DFT results

Task: estimate the DFT (r2SCAN) result for the 121Sb Mössbauer parameters of monoclinic BaPt$_{2}$Sb$_{2}$ [P2$_{1}$/m, no. 11].
Answer: mean IS (vs. InSb) 0.29 mm/s

Task: estimate the DFT (r2SCAN) result for tetragonal FeRh$_{4}$PdGa$_{2}$ [P4/mmm, no. 123].
Answer: mean atoms-in-molecules (AIM) basin volume for Fe 9.8 Å³, mean atoms-in-molecules (AIM) basin volume for Rh 15.8 Å³, mean atoms-in-molecules (AIM) basin volume for Pd 14.7 Å³ and mean atoms-in-molecules (AIM) basin volume for Ga 11.2 Å³

Task: estimate the DFT (r2SCAN) result for V3Ru5 [Pbam].
Answer: R at λ = 450 nm 68 %, R at λ = 550 nm 67 %, R at λ = 633 nm 65 % and R at λ = 650 nm 65 %

Task: estimate the DFT (r2SCAN) result for orthorhombic TiZn$_{6}$Al [Cmmm, no. 65].
Answer: elastic shear modulus 47.0 GPa, tensile modulus 121 GPa, Poisson's ratio 0.29, mass density 6.58 g/cc, modulus of hydrostatic compression 94.9 GPa and universal anisotropy factor A$_{U}$ 1.6

Q: What does DFT (r2SCAN) give for Ca3Au2Bi [P-3m1]?
A: The elastic shear modulus is 19.6 GPa, the tensile modulus is 51.0 GPa, the Poisson's ratio is 0.30, the mass density is 7.61 g/cc, the modulus of hydrostatic compression is 39.9 GPa and the universal anisotropy factor A$_{U}$ is 0.79.

Q: What does r2SCAN+rVV10 give for Ag3OsI2Br6 [C2/m]?
A: The atomic volume is 28 Å3/atom.

Task: estimate the DFT (r2SCAN) result for cubic Mo$_{3}$Zn$_{3}$C [Fd$\bar{3}$m, no. 227].
Answer: absorptance averaged over the solar spectrum in the opaque limit 41 %, luminous transmittance T$_{lum}$ for a 10 nm thin film 18 % and mean imaginary dielectric constant ε₂ due to interband transitions at wavelengths of 800 to 2500 nm 52

Q: What does DFT (r2SCAN) give for Mg2TcO4 [Imm2]?
A: The atomic volume is 11 Å3/atom.

Q: What does DFT (r2SCAN) give for hexagonal MoCrGaC [P$\bar{6}$m2, no. 187]?
A: The mean imaginary dielectric constant ε₂ due to interband transitions at wavelengths of 800 to 2500 nm is 35.

Task: estimate the DFT (r2SCAN) result for the 119Sn Mössbauer parameters of rhombohedral CaAg$_{2}$Au$_{4}$Sn [R$\bar{3}$m, no. 166].
Answer: δ(Sn) relative to CaSnO$_{3}$ or SnO$_{2}$ 2.30 mm/s, Mössbauer quadrupole splitting of tin 0.31 mm/s, principal EFG component V$_{zz}$ at the Sn site -3.76 ×10²¹ V/m² and EFG asymmetry parameter η at the Sn site 0.00

Q: What does DFT (r2SCAN) give for monoclinic TlAgV$_{2}$O$_{6}$ [C2/c, no. 15]?
A: The conduction-band effective mass at 8° from [101] is 7.4 m_0, the conduction-band effective mass at 26° from [10$\bar{1}$] is 11 m_0 and the electron effective mass m$_{e}$* along the b direction is 20 m_0.

Task: estimate the r2SCAN+U result for orthorhombic ZnNiTiO$_{4}$ [Imma, no. 74].
Answer: average Bader charge of Zn 1.36 e, average Bader charge of Ni 1.32 e, average Bader charge of Ti 2.38 e and average Bader charge of O -1.26 e

Task: estimate the DFT (r2SCAN) result for monoclinic Cs$_{2}$(NH$_{3}$)H$_{2}$ [Cm, no. 8].
Answer: convex hull distance ΔE$_{hull}$ 34 meV per atom, E$_{coh}$ 2.52 eV per atom and mass density 2.84 g/cc

Task: estimate the DFT (r2SCAN) result for Y2NiC4 [Ibam].
Answer: mean atoms-in-molecules (AIM) basin volume for Y 13.8 Å³, mean atoms-in-molecules (AIM) basin volume for Ni 11.9 Å³ and mean atoms-in-molecules (AIM) basin volume for C 12.8 Å³

Q: What does r2SCAN shifted to the HSE06 gap give for cubic YSc$_{3}$O$_{6}$ [Ia$\bar{3}$, no. 206]?
A: The n$_{∞}$ is 1.96, the high-frequency dielectric constant ε$_{∞}$ is 3.83, the index of refraction n for 589 nm light is 1.99, the Abbe number V$_{d}$ is 41, the photon energy hν at the 1 per micron onset of direct absorption is 6.10 eV and the theoretical absorption edge offset above E$_{g}$ is 0.69 eV.

Q: What does r2SCAN+rVV10 give for YSnBi [Cmcm]?
A: The elastic shear modulus is 35.0 GPa, the tensile modulus is 88.5 GPa, the Poisson's ratio is 0.26, the mass density is 8.29 g/cc, the modulus of hydrostatic compression is 60.8 GPa and the universal anisotropy factor A$_{U}$ is 0.48.